{"formula": "α-cristobalite SiO2(101) with 4.9 single silanols per nm²", "case": "band of the Si-O stretch of OH bonded to Si (mixed with the motion of the slab's own bonds; one mode per cell) at the reacting site after the step O-H* + SiMe3Cl → O-SiMe2Cl* + CH4, 1.6 nm² cell", "xc": "rev-vdW-DF2", "remark": "the product may have lower forms", "avg. bond length (stretching bonds) [angstrom]": 1.632}
{"formula": "clean Si(111)-2×2 with adatoms", "case": "band of the Si-H stretch of SiH bonded to four Si (one mode per cell) at the reacting site after the step PH3(g) → PH2* + H* (at an adatom and the nearest rest atom (bare Si and bare Si)), cell area 1.5 nm²", "xc": "r²SCAN+rVV10", "remark": "the product may have lower forms", "avg. bond length (stretching bonds) [angstrom]": 1.496, "Cartesian interatomic force constant along the bond [eV/Å²]": 16.0}